Simulation summary

## TiSe2 (P63mc), +1.6% biaxial strain in the (0001) plane, other dimensions held
r2SCAN+rVV10 results
DOS within ~0.2 eV of E_F: 0.248 states/eV per atom

## V2Sn (I4/mmm), +1.5% biaxial strain in the (001) plane
DFT-r2SCAN results
DOS within ~0.2 eV of E_F: 0.621 states/eV per atom
mean Fermi velocity ⟨v_F⟩: 3.329 10⁵ m/s
energy difference ΔE with respect to the unstrained lattice: 5.494 meV atom⁻¹
half-trace of the in-plane stress tensor (compression negative): 3.607 GPa

## Nb5Fe4Au (P4/mmm)
DFT-HSE06 results
DOS within ~0.2 eV of E_F: 0.598 states/eV per atom
spin polarization around the Fermi energy: -3.03 %
largest on-site spin moment: 2.357 μ_B

## Ta4CoW5 (P4/mmm), in the Ta4NbW5 lattice
r2SCAN+rVV10 results
DOS within ~0.2 eV of E_F: 0.538 states/eV per atom
spin polarization around the Fermi energy: 6.83 %
largest on-site spin moment: 1.848 μ_B

## A15 Ta3Au, under uniaxial strain of -1.2% in the [110] direction
DFT-r2SCAN results
DOS within ~0.2 eV of E_F: 1.370 states/eV per atom
energy difference ΔE with respect to the unstrained lattice: 1.098 meV atom⁻¹
applied uniaxial stress (σ > 0 for tension): -1.817 GPa

## Ti5Pd (P4/mmm), under uniaxial strain of -0.8% in the [001] direction
vdW-DF3-opt2 results
DOS within ~0.2 eV of E_F: 1.315 states/eV per atom

## MgLuPd4In2 (R-3m), +1.5% [0001] uniaxial strain, lateral dimensions fixed
AM05 results
DOS within ~0.2 eV of E_F: 0.374 states/eV per atom

## TiCrAl6 (P4/mmm)
optB88-vdW+SOC results
DOS within ~0.2 eV of E_F: 0.510 states/eV per atom
largest on-site spin moment: 1.641 μ_B
maximum on-site orbital magnetic moment (absolute value): 0.009 μ_B